Simulation summary

r²SCAN run on MgNa2O2 in P21/c finished: average Bader volume of Na = 9.1 Å³, average Bader volume of Mg = 5.1 Å³, average Bader volume of O = 21.2 Å³
r²SCAN run on Y3Ru2Pt in P4/mmm finished: Y 4d partial density of states at the Fermi level per eV per Y atom = 0.32, Ru 4d partial density of states at the Fermi level per eV per Ru atom = 0.30, Pt 5d partial density of states at the Fermi level per eV per Pt atom = 0.088